Calculations on an O vacancy with added Cl near the interface of orthorhombic HfO2(100) on amorphous SiO2 (0.3 Å into the orthorhombic HfO2 from interface 1) with r2SCAN meta-GGA (remark: one site in one model; a metastable level in HSE06; the passivant doesn't stay bonded at the defect; includes a wider rearrangement of the stack; its depth differs with its charge; the same calculation in HSE06 missed its lab check) yield a (+3/+2) charge transition level above the VBM of orthorhombic HfO2 of 1.25 eV.
With HSE06 hybrid DFT, we obtain for near-interface H interstitial in the o-HfO2(100)/a-Al2O3 stack (6.3 Å into the orthorhombic HfO2 from interface 2, bonded to 1 O at charge +1, bonded to 2 Hf at charge -1) (remark: one site in one model; its depth differs with its charge; this method missed its lab check) a (+1/-1) charge transition level above the VBM of orthorhombic HfO2 of 4.03 eV, a (+1/-1) transition level below the conduction band minimum of orthorhombic HfO2 of 2.00 eV, a (+1/-1) charge transition level above the VBM of amorphous Al2O3 of 3.46 eV and a trap depth below the conduction band of amorphous Al2O3, +1/-1 transition of 1.97 eV.